{"formula": "RbNaS2O7", "sg": "P-1, No. 2", "xc": "DFT (r2SCAN)", "density [g/cm³]": 2.91, "energy above competing phases [meV/atom]": -7, "cohesive energy [eV/atom]": 4.29}
{"formula": "BaZn2Si2O7", "sg": "Cmcm, No. 63", "xc": "DFT (r2SCAN)", "density [g/cm³]": 4.30, "energy above competing phases [meV/atom]": -3, "cohesive energy [eV/atom]": 5.51}
{"formula": "beta-Ba2TiO4", "experiment": "density 5.3 g/cm³ (pycnometric)", "xc": "r2SCAN+rVV10", "density [g/cm³]": 5.24, "energy above competing phases [meV/atom]": 7, "cohesive energy [eV/atom]": 6.29}
{"formula": "AlSiCN", "sg": "P3m1", "xc": "DFT (PBEsol)", "density [g/cm³]": 3.23, "energy above competing phases [meV/atom]": 34}
{"formula": "ScTaGe", "sg": "I4/mmm, No. 139", "xc": "DFT (r2SCAN)", "density [g/cm³]": 8.74, "energy above competing phases [meV/atom]": 23, "cohesive energy [eV/atom]": 5.93, "states at Fermi level [per eV per atom]": 0.67}
{"formula": "Ta54P", "sg": "P4/mmm, No. 123", "case": "spin-restricted", "xc": "DFT (r2SCAN)", "density [g/cm³]": 16.37, "cohesive energy [eV/atom]": 7.87, "states at Fermi level [per eV per atom]": 1.126}
{"formula": "YCoGa", "sg": "Pnma, No. 62", "xc": "DFT (r2SCAN)", "density [g/cm³]": 6.62, "energy above competing phases [meV/atom]": 52, "cohesive energy [eV/atom]": 4.35, "states at Fermi level [per eV per atom]": 0.59}
{"formula": "CaSbO3", "sg": "P21/c, No. 14", "xc": "DFT (r2SCAN)", "density [g/cm³]": 5.24, "energy above competing phases [meV/atom]": 140, "cohesive energy [eV/atom]": 4.83}
{"formula": "LaW4O12", "sg": "Im-3m, No. 229", "xc": "r2SCAN+U", "density [g/cm³]": 7.71, "energy above competing phases [meV/atom]": 32, "states at Fermi level [per eV per atom]": 0.20}
{"formula": "ZnIn4P4S", "sg": "R3m", "xc": "DFT (r2SCAN)", "density [g/cm³]": 4.58, "energy above competing phases [meV/atom]": 37, "cohesive energy [eV/atom]": 3.22}
{"formula": "GdCuAl4", "sg": "Cmcm, No. 63", "xc": "DFT (r2SCAN)", "density [g/cm³]": 5.19, "energy above competing phases [meV/atom]": 11, "cohesive energy [eV/atom]": 4.12, "states at Fermi level [per eV per atom]": 0.26}
{"formula": "LaVO4", "sg": "P21/c", "xc": "DFT (r2SCAN)", "density [g/cm³]": 5.04, "energy above competing phases [meV/atom]": 10, "cohesive energy [eV/atom]": 6.60}
{"formula": "stannite Cu2HgGeS4", "sg": "I-42m", "experiment": "density 5.5339 g/cm³ (tetragonal, low-temperature modification, X-ray density)", "xc": "r2SCAN+rVV10", "density [g/cm³]": 5.59, "energy above competing phases [meV/atom]": -1, "cohesive energy [eV/atom]": 3.55}
{"formula": "Cs2SiP2", "sg": "Ibam, No. 72", "xc": "DFT (r2SCAN)", "density [g/cm³]": 3.53, "energy above competing phases [meV/atom]": -119, "cohesive energy [eV/atom]": 3.18}
{"formula": "CaF", "sg": "P4/nmm, No. 129", "xc": "r2SCAN+rVV10", "density [g/cm³]": 2.30, "energy above competing phases [meV/atom]": 45, "cohesive energy [eV/atom]": 4.72, "states at Fermi level [per eV per atom]": 0.27}
{"formula": "ScMn2Ga5", "sg": "I4/mmm, No. 139", "xc": "DFT (r2SCAN)", "density [g/cm³]": 6.73, "energy above competing phases [meV/atom]": 6, "cohesive energy [eV/atom]": 3.45, "states at Fermi level [per eV per atom]": 0.30}
{"formula": "NaInS2", "sg": "Pna21, No. 33", "xc": "DFT (r2SCAN)", "density [g/cm³]": 3.11, "energy above competing phases [meV/atom]": 37, "cohesive energy [eV/atom]": 3.42}
{"formula": "BiPS4", "sg": "Ibca, No. 73", "experiment": "density 4.18 g/cm³ (single crystal, directly measured density)", "xc": "r2SCAN+rVV10", "density [g/cm³]": 4.27, "energy above competing phases [meV/atom]": -29, "cohesive energy [eV/atom]": 3.45}
{"formula": "HfZrAs", "sg": "Pnnm, No. 58", "xc": "DFT (r2SCAN)", "density [g/cm³]": 9.56, "energy above competing phases [meV/atom]": -14, "cohesive energy [eV/atom]": 6.00, "states at Fermi level [per eV per atom]": 0.53}
{"formula": "Sc3AgN", "sg": "C2/c", "xc": "DFT (r2SCAN)", "density [g/cm³]": 4.97, "energy above competing phases [meV/atom]": -28, "cohesive energy [eV/atom]": 4.97, "states at Fermi level [per eV per atom]": 0.81}
{"formula": "Rb4ZrSe4", "sg": "P42/nmc, No. 137", "xc": "r2SCAN+rVV10", "density [g/cm³]": 3.65, "energy above competing phases [meV/atom]": -29, "cohesive energy [eV/atom]": 3.74}
{"formula": "ZrIrSn", "sg": "P-62m", "xc": "DFT (PBEsol)", "density [g/cm³]": 11.79, "energy above competing phases [meV/atom]": 19, "states at Fermi level [per eV per atom]": 0.16}
{"formula": "ZrTiAg", "sg": "I4mm", "xc": "DFT (r2SCAN)", "density [g/cm³]": 7.14, "energy above competing phases [meV/atom]": 30, "cohesive energy [eV/atom]": 4.47, "states at Fermi level [per eV per atom]": 0.50}
{"formula": "La5Nb2O12", "sg": "C2/m, No. 12", "xc": "DFT (r2SCAN)", "density [g/cm³]": 5.99, "energy above competing phases [meV/atom]": 13, "cohesive energy [eV/atom]": 7.03}
{"formula": "TiWC2", "sg": "R-3m, No. 166", "xc": "DFT (r2SCAN)", "density [g/cm³]": 10.42, "energy above competing phases [meV/atom]": 109, "cohesive energy [eV/atom]": 7.47, "states at Fermi level [per eV per atom]": 0.29}
{"formula": "ZnGa2SnN4", "sg": "I-42m", "xc": "DFT (r2SCAN)", "density [g/cm³]": 6.37, "energy above competing phases [meV/atom]": 23, "cohesive energy [eV/atom]": 4.04}
{"formula": "orthoferrite YFeO3", "experiment": "density 5.667 g/cm³ (perovskite, from unit-cell volume)", "xc": "DFT (r2SCAN)", "density [g/cm³]": 5.71, "energy above competing phases [meV/atom]": 0, "cohesive energy [eV/atom]": 6.27}
{"formula": "BiAl2S4", "sg": "P4/nnc, No. 126", "xc": "r2SCAN+rVV10", "density [g/cm³]": 3.87, "energy above competing phases [meV/atom]": -19, "cohesive energy [eV/atom]": 4.22}
{"formula": "LiAlO2", "sg": "P41212", "experiment": "density 2.55 g/cm³ (γ)", "xc": "r2SCAN+rVV10", "density [g/cm³]": 2.65, "energy above competing phases [meV/atom]": 32, "cohesive energy [eV/atom]": 5.75}
{"formula": "Cs2Pt(BrO3)6", "sg": "R-3, No. 148", "xc": "DFT (r2SCAN)", "density [g/cm³]": 4.38, "energy above competing phases [meV/atom]": 260, "cohesive energy [eV/atom]": 2.62}
{"formula": "Ti4N3", "sg": "Cmmm, No. 65", "xc": "DFT (r2SCAN)", "density [g/cm³]": 5.17, "energy above competing phases [meV/atom]": 14, "cohesive energy [eV/atom]": 6.48, "states at Fermi level [per eV per atom]": 0.52}
{"formula": "CaCuSi3", "sg": "Cmmm, No. 65", "xc": "DFT (r2SCAN)", "density [g/cm³]": 3.62, "energy above competing phases [meV/atom]": 89, "cohesive energy [eV/atom]": 4.28, "states at Fermi level [per eV per atom]": 0.26}